Calculated properties

| Crystal | Space group | Functional | Result |
|---|---|---|---|
| skutterudite PrOs4Sb12 | - | r²SCAN | 5d-projected electron count per Pr site in the occupied bands 2.1; occupied Pr 5d band center relative to the Fermi level -2.59 eV; 5d-projected electron count per Os site in the occupied bands 7.3; occupied Os 5d band center relative to the Fermi level -1.98 eV; 5s-projected electron count per Sb site in the occupied bands 1.6; occupied Sb 5s band center relative to the Fermi level -9.09 eV |
| BaNiGe | P213 | r²SCAN | 4p-projected electron count per Ge site in the occupied bands 3.6; occupied Ge 4p band center relative to the Fermi level -2.30 eV |
| La2Rh2Cd | No. 127 | r²SCAN | 4d-projected electron count per Cd site in the occupied bands 9.9; occupied Cd 4d band center relative to the Fermi level -8.89 eV |
| RhBi | No. 62 | r²SCAN | 4d-projected electron count per Rh site in the occupied bands 8.5; occupied Rh 4d band center relative to the Fermi level -2.47 eV; 6s-projected electron count per Bi site in the occupied bands 1.7; occupied Bi 6s band center relative to the Fermi level -11.64 eV; 6p-projected electron count per Bi site in the occupied bands 3.1; occupied Bi 6p band center relative to the Fermi level -3.86 eV |
| In2Sn3F8 | No. 15 | r2SCAN+rVV10 | 5s-projected electron count per In site in the occupied bands 1.8; indium 5s band centre (filled states only, valence band top at zero) -1.44 eV; 5p-projected electron count per In site in the occupied bands 0.6; indium 5p band centre (filled states only, valence band top at zero) -3.17 eV; 5s-projected electron count per Sn site in the occupied bands 1.6; tin 5s band centre (filled states only, valence band top at zero) -4.00 eV |
| La2SiP4 | No. 11 | r²SCAN | 5d-projected electron count per La site in the occupied bands 1.9; 4f-projected electron count per La site in the occupied bands 0.2; occupied La 4f band center relative to the Fermi level -1.46 eV; 3p-projected electron count per Si site in the occupied bands 2.4; 3p-projected electron count per P site in the occupied bands 3.7; occupied P 3p band center relative to the Fermi level -2.37 eV |
| La6OsCl10 | No. 2 | r2SCAN+rVV10 | 3p-projected electron count per Cl site in the occupied bands 5.4; chlorine 3p band centre (filled states only, valence band top at zero) -5.71 eV |
| Cs2SnTe3O12 | No. 166 | r²SCAN | 5s-projected electron count per Te site in the occupied bands 0.7; tellurium 5s band centre (filled states only, valence band top at zero) -9.84 eV; 5p-projected electron count per Te site in the occupied bands 1.3; tellurium 5p band centre (filled states only, valence band top at zero) -5.67 eV; 2p-projected electron count per O site in the occupied bands 5.1; oxygen 2p band centre (filled states only, valence band top at zero) -2.27 eV |
| W4B3 | No. 12 | r²SCAN | 5d-projected electron count per W site in the occupied bands 4.9; occupied W 5d band center relative to the Fermi level -3.89 eV; 2p-projected electron count per B site in the occupied bands 2.6; occupied B 2p band center relative to the Fermi level -5.55 eV |
| K2Pb2USe6 | No. 12 | r2SCAN+rVV10 | 3p-projected electron count per K site in the occupied bands 6.0; potassium 3p band centre (filled states only, valence band top at zero) -13.35 eV; 6s-projected electron count per Pb site in the occupied bands 1.9; lead 6s band centre (filled states only, valence band top at zero) -6.62 eV; 6p-projected electron count per Pb site in the occupied bands 1.6; 6d-projected electron count per U site in the occupied bands 2.9 |
| PrPtGa | No. 62 | r²SCAN | 4p-projected electron count per Ga site in the occupied bands 2.1; occupied Ga 4p band center relative to the Fermi level -2.70 eV |
| Mg5TiO4(BO3)2 | No. 26 | r²SCAN | 3d-projected electron count per Ti site in the occupied bands 1.9; titanium 3d band centre (filled states only, valence band top at zero) -5.20 eV; 2p-projected electron count per B site in the occupied bands 1.0; boron 2p band centre (filled states only, valence band top at zero) -5.60 eV; 2p-projected electron count per O site in the occupied bands 5.2; oxygen 2p band centre (filled states only, valence band top at zero) -3.51 eV |
| CaIrZnGa | Amm2 | r²SCAN | 4p-projected electron count per Ga site in the occupied bands 2.5; occupied Ga 4p band center relative to the Fermi level -3.11 eV |
| FeRuSi2 | No. 51 | r²SCAN | 3d-projected electron count per Fe site in the occupied bands 7.2; occupied Fe 3d band center relative to the Fermi level -2.53 eV; 4d-projected electron count per Ru site in the occupied bands 7.6; occupied Ru 4d band center relative to the Fermi level -3.91 eV; 3p-projected electron count per Si site in the occupied bands 2.6; occupied Si 3p band center relative to the Fermi level -5.93 eV |
| Ba8Pd2Pt3 | No. 12 | r²SCAN | 5p-projected electron count per Ba site in the occupied bands 6.0; occupied Ba 5p band center relative to the Fermi level -14.02 eV; 4d-projected electron count per Pd site in the occupied bands 9.7; occupied Pd 4d band center relative to the Fermi level -2.58 eV; 5d-projected electron count per Pt site in the occupied bands 9.5; occupied Pt 5d band center relative to the Fermi level -2.82 eV |
| TiNbPd2 | P4/mmm | r²SCAN | 3d-projected electron count per Ti site in the occupied bands 2.8; occupied Ti 3d band center relative to the Fermi level -1.59 eV; 4d-projected electron count per Nb site in the occupied bands 4.3; occupied Nb 4d band center relative to the Fermi level -2.14 eV; 4d-projected electron count per Pd site in the occupied bands 9.2; occupied Pd 4d band center relative to the Fermi level -3.79 eV |
| BaSc2(SeO3)4 | No. 2 | r²SCAN | 2p-projected electron count per O site in the occupied bands 4.9; oxygen 2p band centre (filled states only, valence band top at zero) -2.54 eV |
| CaBi3Ru4O14 | No. 5 | r²SCAN | 2p-projected electron count per O site in the occupied bands 4.9; occupied O 2p band center relative to the Fermi level -4.37 eV |
| C14H12N4O2S | No. 2 | r2SCAN+rVV10 | 2p-projected electron count per N site in the occupied bands 3.2; nitrogen 2p band centre (filled states only, valence band top at zero) -5.07 eV; 3p-projected electron count per S site in the occupied bands 3.7; sulfur 3p band centre (filled states only, valence band top at zero) -3.13 eV |
| CdI2 | R-3m | r2SCAN+rVV10 | 4d-projected electron count per Cd site in the occupied bands 10; cadmium 4d band centre (filled states only, valence band top at zero) -7.72 eV; 5p-projected electron count per I site in the occupied bands 5.5; iodine 5p band centre (filled states only, valence band top at zero) -1.47 eV |
| Y4BiTeSe2 | No. 10 | r2SCAN+rVV10 | 4d-projected electron count per Y site in the occupied bands 2.2; 6s-projected electron count per Bi site in the occupied bands 1.6; occupied Bi 6s band center relative to the Fermi level -11.43 eV; 6p-projected electron count per Bi site in the occupied bands 3.9; occupied Bi 6p band center relative to the Fermi level -2.78 eV; 5s-projected electron count per Te site in the occupied bands 1.6 |
| Mg5Rh2 | P63/mmc | r²SCAN | 4d-projected electron count per Rh site in the occupied bands 9.0; occupied Rh 4d band center relative to the Fermi level -2.08 eV |
| TiMn3Co4 | Im-3m | r²SCAN | 3d-projected electron count per Ti site in the occupied bands 3.0; occupied Ti 3d band center relative to the Fermi level -2.45 eV; 3d-projected electron count per Mn site in the occupied bands 5.7; occupied Mn 3d band center relative to the Fermi level -2.17 eV; 3d-projected electron count per Co site in the occupied bands 7.9; occupied Co 3d band center relative to the Fermi level -1.94 eV |
| K2PdU3O12 | No. 166 | r²SCAN | 3p-projected electron count per K site in the occupied bands 6.0; potassium 3p band centre (filled states only, valence band top at zero) -12.74 eV; 4d-projected electron count per Pd site in the occupied bands 7.7; palladium 4d band centre (filled states only, valence band top at zero) -3.76 eV; 6d-projected electron count per U site in the occupied bands 1.7; uranium 6d band centre (filled states only, valence band top at zero) -3.40 eV |